r2SCAN+rVV10 gives AuGe2Te2 (space group C2/c, monoclinic) an electrons per atom (filled shells, Au 5d) of 9.5, a band centre from the Fermi level (filled shells, Au 5d) of -5.24 eV, an electrons per atom (filled shells, Ge 4s) of 1.7, a band centre from the Fermi level (filled shells, Ge 4s) of -8.26 eV, an electrons per atom (filled shells, Ge 4p) of 2.5 and a band centre from the Fermi level (filled shells, Ge 4p) of -4.00 eV.
r2SCAN+U predicts that low-temperature clinopyroxene LiVSi2O6 has an electrons per atom (filled shells, V 3d) of 3.1, a band centre from the valence band top (filled shells, V 3d) of -2.15 eV, an electrons per atom (filled shells, Si 3p) of 0.9, a band centre from the valence band top (filled shells, Si 3p) of -6.28 eV, an electrons per atom (filled shells, O 2p) of 5.2 and a band centre from the valence band top (filled shells, O 2p) of -4.47 eV.
r2SCAN+rVV10 gives C8H6Cd2I4N4 (space group P21/c, monoclinic) an electrons per atom (filled shells, H 1s) of 0.6, a band centre from the valence band top (filled shells, H 1s) of -6.59 eV, an electrons per atom (filled shells, I 5p) of 5.6 and a band centre from the valence band top (filled shells, I 5p) of -1.06 eV.
r2SCAN predicts that Ti3Pt2Ga (space group P4/mmm) has an electrons per atom (filled shells, Ga 4p) of 2.5 and a band centre from the Fermi level (filled shells, Ga 4p) of -3.32 eV.
r2SCAN gives SbP2O6F (space group C2/c, monoclinic) an electrons per atom (filled shells, O 2p) of 5.0, a band centre from the valence band top (filled shells, O 2p) of -3.69 eV, an electrons per atom (filled shells, F 2p) of 5.6 and a band centre from the valence band top (filled shells, F 2p) of -3.25 eV.
r2SCAN predicts that Tl2YNpO6 (space group Fm-3m, cubic) has an electrons per atom (filled shells, Np 6d) of 1.8, a band centre from the valence band top (filled shells, Np 6d) of -4.35 eV, an electrons per atom (filled shells, Np 5f) of 3.5, a band centre from the valence band top (filled shells, Np 5f) of -2.82 eV, an electrons per atom (filled shells, O 2p) of 4.6 and a band centre from the valence band top (filled shells, O 2p) of -2.71 eV.
r2SCAN predicts that La2Hf2O5S2 (space group I4/mmm) has an electrons per atom (filled shells, La 5d) of 1.5, a band centre from the valence band top (filled shells, La 5d) of -3.01 eV, an electrons per atom (filled shells, La 4f) of 0.2, a band centre from the valence band top (filled shells, La 4f) of -1.75 eV, an electrons per atom (filled shells, Hf 5d) of 1.7 and a band centre from the valence band top (filled shells, Hf 5d) of -4.02 eV.
r2SCAN+rVV10 gives K2InAs2 (space group C2/m, monoclinic) an electrons per atom (filled shells, K 3p) of 6.0, a band centre from the Fermi level (filled shells, K 3p) of -15.11 eV, an electrons per atom (filled shells, In 5s) of 1.1, a band centre from the Fermi level (filled shells, In 5s) of -6.27 eV, an electrons per atom (filled shells, In 5p) of 1.8 and an electrons per atom (filled shells, As 4s) of 1.7.
r2SCAN+rVV10 predicts that CsCuZrSe3 (space group Cmcm, orthorhombic) has an electrons per atom (filled shells, Cs 5p) of 6.0, a band centre from the valence band top (filled shells, Cs 5p) of -9.02 eV, an electrons per atom (filled shells, Cu 3d) of 9.7, a band centre from the valence band top (filled shells, Cu 3d) of -2.50 eV, an electrons per atom (filled shells, Zr 4d) of 2.7 and an electrons per atom (filled shells, Se 4p) of 4.8.
r2SCAN+U gives K4ScPu3O12 (space group I4/m, tetragonal) an electrons per atom (filled shells, Pu 5f) of 4.7, a band centre from the valence band top (filled shells, Pu 5f) of -1.96 eV, an electrons per atom (filled shells, O 2p) of 4.7 and a band centre from the valence band top (filled shells, O 2p) of -2.39 eV.
r2SCAN+U predicts that Ba2CdPuO6 (space group P21/c) has an electrons per atom (filled shells, Ba 5p) of 5.9, a band centre from the valence band top (filled shells, Ba 5p) of -11.40 eV, an electrons per atom (filled shells, Cd 4d) of 9.9, a band centre from the valence band top (filled shells, Cd 4d) of -7.04 eV, an electrons per atom (filled shells, Pu 6d) of 1.7 and a band centre from the valence band top (filled shells, Pu 6d) of -3.53 eV.
r2SCAN predicts that K2Pt(NO2)4Cl2 (space group P21/c, monoclinic) has an electrons per atom (filled shells, K 3p) of 6.0, a band centre from the valence band top (filled shells, K 3p) of -11.60 eV, an electrons per atom (filled shells, Pt 5d) of 8.2, a band centre from the valence band top (filled shells, Pt 5d) of -3.50 eV, an electrons per atom (filled shells, N 2p) of 2.5 and a band centre from the valence band top (filled shells, N 2p) of -7.57 eV.
r2SCAN predicts that YAgAuZn (space group F-43m, cubic) has an electrons per atom (filled shells, Zn 3d) of 10 and a band centre from the Fermi level (filled shells, Zn 3d) of -7.32 eV.
r2SCAN gives MnIrPdAl (space group I-4m2) an electrons per atom (filled shells, Al 3p) of 2.3 and a band centre from the Fermi level (filled shells, Al 3p) of -4.29 eV.
r2SCAN gives Tc8N (space group P-3m1, trigonal) an electrons per atom (filled shells, Tc 4d) of 6.0, a band centre from the Fermi level (filled shells, Tc 4d) of -2.80 eV, an electrons per atom (filled shells, N 2p) of 4.0 and a band centre from the Fermi level (filled shells, N 2p) of -7.25 eV.
r2SCAN gives Hf6P2N (space group C2/m, monoclinic) an electrons per atom (filled shells, Hf 5d) of 3.0, a band centre from the Fermi level (filled shells, Hf 5d) of -2.33 eV, an electrons per atom (filled shells, P 3p) of 3.6, a band centre from the Fermi level (filled shells, P 3p) of -4.47 eV, an electrons per atom (filled shells, N 2p) of 4.0 and a band centre from the Fermi level (filled shells, N 2p) of -5.33 eV.
r2SCAN predicts that TlAgSnF6 (space group P312) has an electrons per atom (filled shells, Sn 5s) of 0.5, a band centre from the valence band top (filled shells, Sn 5s) of -7.44 eV, an electrons per atom (filled shells, Sn 5p) of 0.7, a band centre from the valence band top (filled shells, Sn 5p) of -5.13 eV, an electrons per atom (filled shells, F 2p) of 5.6 and a band centre from the valence band top (filled shells, F 2p) of -3.76 eV.
r2SCAN gives La2CoGe (space group P21/m, monoclinic) an electrons per atom (filled shells, Ge 4s) of 1.3, a band centre from the Fermi level (filled shells, Ge 4s) of -8.30 eV, an electrons per atom (filled shells, Ge 4p) of 3.0 and a band centre from the Fermi level (filled shells, Ge 4p) of -2.18 eV.
r2SCAN gives Na3Al2As3 (space group Cmcm, orthorhombic) an electrons per atom (filled shells, Al 3p) of 1.9, an electrons per atom (filled shells, As 4s) of 1.6, a band centre from the valence band top (filled shells, As 4s) of -9.91 eV, an electrons per atom (filled shells, As 4p) of 4.2 and a band centre from the valence band top (filled shells, As 4p) of -1.93 eV.
r2SCAN gives LaTaGe3 (space group P63/mmc, hexagonal) an electrons per atom (filled shells, La 5d) of 2.1, a band centre from the Fermi level (filled shells, La 5d) of -3.51 eV, an electrons per atom (filled shells, La 4f) of 0.2, a band centre from the Fermi level (filled shells, La 4f) of -1.60 eV, an electrons per atom (filled shells, Ta 5d) of 4.2 and a band centre from the Fermi level (filled shells, Ta 5d) of -2.66 eV.
r2SCAN predicts that Ti3IrGa2 (space group P4/mmm, tetragonal) has an electrons per atom (filled shells, Ti 3d) of 2.9, a band centre from the Fermi level (filled shells, Ti 3d) of -2.11 eV, an electrons per atom (filled shells, Ir 5d) of 8.0, a band centre from the Fermi level (filled shells, Ir 5d) of -3.64 eV, an electrons per atom (filled shells, Ga 4s) of 1.2 and a band centre from the Fermi level (filled shells, Ga 4s) of -7.29 eV.
r2SCAN predicts that Gd3LuV4O16 (space group C222) has an electrons per atom (filled shells, Gd 5d) of 1.1, a band centre from the valence band top (filled shells, Gd 5d) of -2.55 eV, an electrons per atom (filled shells, Gd 4f) of 7.1, a band centre from the valence band top (filled shells, Gd 4f) of -1.86 eV, an electrons per atom (filled shells, Lu 5d) of 1.1 and a band centre from the valence band top (filled shells, Lu 5d) of -2.58 eV.
r2SCAN+rVV10 predicts that LuCmTe3 (space group Cmcm, orthorhombic) has an electrons per atom (filled shells, Lu 5d) of 2.0, an electrons per atom (filled shells, Lu 4f) of 14, a band centre from the valence band top (filled shells, Lu 4f) of -5.51 eV, an electrons per atom (filled shells, Cm 6d) of 2.0, an electrons per atom (filled shells, Cm 5f) of 7.1 and a band centre from the valence band top (filled shells, Cm 5f) of -4.02 eV.
r2SCAN predicts that ZnPt2Se3 (space group P-3m1, trigonal) has an electrons per atom (filled shells, Zn 3d) of 10, a band centre from the Fermi level (filled shells, Zn 3d) of -7.20 eV, an electrons per atom (filled shells, Pt 5d) of 8.7, a band centre from the Fermi level (filled shells, Pt 5d) of -3.71 eV, an electrons per atom (filled shells, Se 4p) of 4.4 and a band centre from the Fermi level (filled shells, Se 4p) of -3.98 eV.
r2SCAN+rVV10 gives Sr3InAs3 (space group Cmce, orthorhombic) an electrons per atom (filled shells, In 5s) of 1.1, a band centre from the valence band top (filled shells, In 5s) of -6.25 eV, an electrons per atom (filled shells, In 5p) of 2.0, an electrons per atom (filled shells, As 4s) of 1.7, a band centre from the valence band top (filled shells, As 4s) of -9.73 eV and an electrons per atom (filled shells, As 4p) of 4.5.
r2SCAN+U predicts that Zn3Mn2Si4O14 (space group C2/c, monoclinic) has an electrons per atom (filled shells, Zn 3d) of 9.9, a band centre from the valence band top (filled shells, Zn 3d) of -5.20 eV, an electrons per atom (filled shells, Mn 3d) of 4.9, a band centre from the valence band top (filled shells, Mn 3d) of -3.36 eV, an electrons per atom (filled shells, Si 3p) of 0.9 and a band centre from the valence band top (filled shells, Si 3p) of -5.58 eV.
r2SCAN predicts that La6RuIr2 (space group P21/c, monoclinic) has an electrons per atom (filled shells, Ir 5d) of 8.0 and a band centre from the Fermi level (filled shells, Ir 5d) of -2.57 eV.
r2SCAN predicts that TiMnAs (space group Pnma, orthorhombic) has an electrons per atom (filled shells, As 4p) of 4.0 and a band centre from the Fermi level (filled shells, As 4p) of -4.84 eV.
r2SCAN gives Na2PaPuS4 (space group P2/m, monoclinic) an electrons per atom (filled shells, Pa 6d) of 2.4, an electrons per atom (filled shells, Pa 5f) of 1.8, a band centre from the Fermi level (filled shells, Pa 5f) of -1.30 eV, an electrons per atom (filled shells, Pu 6d) of 1.9, an electrons per atom (filled shells, Pu 5f) of 5.5 and a band centre from the Fermi level (filled shells, Pu 5f) of -0.95 eV.
r2SCAN+rVV10 gives KNaN (space group C2/m, monoclinic) an electrons per atom (filled shells, K 3p) of 6.0, a band centre from the Fermi level (filled shells, K 3p) of -15.85 eV, an electrons per atom (filled shells, N 2p) of 3.6 and a band centre from the Fermi level (filled shells, N 2p) of -6.38 eV.
r2SCAN gives Ba4Bi3MgO12 (space group Im-3m, cubic) an electrons per atom (filled shells, Ba 5p) of 5.9, a band centre from the Fermi level (filled shells, Ba 5p) of -12.32 eV, an electrons per atom (filled shells, Bi 6s) of 1.1, a band centre from the Fermi level (filled shells, Bi 6s) of -9.93 eV, an electrons per atom (filled shells, Bi 6p) of 1.1 and a band centre from the Fermi level (filled shells, Bi 6p) of -5.51 eV.
r2SCAN+rVV10 gives Ca4Te3Br2 (space group C2/m, monoclinic) an electrons per atom (filled shells, Te 5s) of 1.8, a band centre from the valence band top (filled shells, Te 5s) of -9.67 eV, an electrons per atom (filled shells, Te 5p) of 5.4, a band centre from the valence band top (filled shells, Te 5p) of -1.17 eV, an electrons per atom (filled shells, Br 4p) of 5.7 and a band centre from the valence band top (filled shells, Br 4p) of -3.42 eV.